## (0001) SiAsSe₃ surface (R3̄), top layer 3 Se, then Si, from the bulk band edges
r2SCAN+rVV10 results
electron affinity: 3.96 eV

## PaOBr₂ (R3m)
r2SCAN+rVV10 results
μ_Pa: 0.64 Bohr magnetons

## KAu(IO₃)₄ (C2), Cl at the O position, 4c site (0.12, 0.82, 0.4)
r2SCAN with HSE06 band edges results
ZPL energy for hole capture by the 0 charge state: 2.62 eV
lattice reorganization energy λ (h⁺ capture, initial q = 0): 1.49 eV
average phonon energy for hole capture in charge state 0: 32 meV
HR factor S, lower limit (h⁺ capture, charge state 0): 46.8
classical activation barrier to radiationless hole capture at a centre of charge 0: 0.22 eV
peak photon energy emitted if hole capture by the 0 charge state is radiative: 1.14 eV

## monoclinic HfO₂, vacancy–Si complex (V_Hf–Si_Hf)
r2SCAN meta-GGA results
remark: Si_Hf–v_Hf can rearrange into a lower defect
metastable transition level ε(1−/2−) measured from the VBM: 0.83 eV
metastable transition level ε(2−/3−) measured from the VBM: 0.56 eV

## (001) beta′-As₂Te₃ surface (P2₁/m), top layer 8 Te, then As, from the bulk band edges
r2SCAN+rVV10 results
ionization potential: 4.79 eV

## (111) NbRh₂Cu surface (P4/mmm), top layer NbRh₂Cu, then NbRh₂Cu
r2SCAN meta-GGA results
change in distance of the outermost Nb atoms from the slab midplane on relaxation: -0.12 angstrom
change in distance of the outermost Rh atoms from the slab midplane on relaxation: -0.04 angstrom
change in distance of the outermost Cu atoms from the slab midplane on relaxation: 0.03 angstrom

## (011) MnP-type PtGe surface, top layer Ge, then Pt
r2SCAN meta-GGA results
mean of the two principal surface stresses (tension positive): 1.1 N/m

## PrErH₂Cl₄ (P6̄m2), interstitial Cl, chemical potential limit: equilibrium with host decomposition phases
r2SCAN+rVV10 with HSE06 band edges results
formation energy with the Fermi level at midgap: 3.61 eV